DFT results

- LiScCoSb in F$\bar{4}$3m, cubic: r²SCAN shifted to the HSE06 gap linear absorption coefficient (direct transitions, 589 nm) 38 per μm, ideal solar conversion efficiency of a 0.5 micron thick PV cell without phonon-assisted absorption 22.7 %
- La$_2$PtAu$_3$Ge$_4$ in P$\bar{4}$m2, tetragonal: r2SCAN 400–700 nm absorption cross section per volume of a sphere in water in the small-particle limit 17 μm²/μm³, 700–1350 nm absorption cross section per volume of a sphere in water in the small-particle limit 6.7 μm²/μm³
- KTbSnCl$_6$ in P$\bar{3}$1c, trigonal: r²SCAN+rVV10 effective mass of electrons in the (001) plane 3.2 m_e, electron effective mass m$_e$* along the c direction 3.6 m_e
- P2TeS6 in R3: r²SCAN+rVV10 CBM effective mass 2.30 m_e
- Ca$_4$Co$_2$NiC$_5$ in C2/m, monoclinic: r2SCAN abs(C$_Q$) for Ni 24.1 MHz, highest NQR transition frequency for Ni 12.1 MHz
- Ca$_{13}$Pd$_2$ in P$\bar{1}$, triclinic: r2SCAN stiffness coefficient c$_{45}$ 0.7 GPa, stiffness coefficient c$_{46}$ -1.0 GPa, stiffness coefficient c$_{56}$ 0.7 GPa
- Mg4RhPtSi2 in P-6m2: r2SCAN ω$_p$ 4.82 eV, rms electron group velocity at E$_F$ 9.54 ×10⁵ m/s, ρλ 20.9 ×10⁻¹⁶ Ω m², minimum plasma frequency 0.94 eV, maximum plasma energy ħω_p 5.87 eV, ρλ product along the best axis 14.2 ×10⁻¹⁶ Ω m²
- beta-LiRhO$_2$: r2SCAN bulk elastic modulus 133 GPa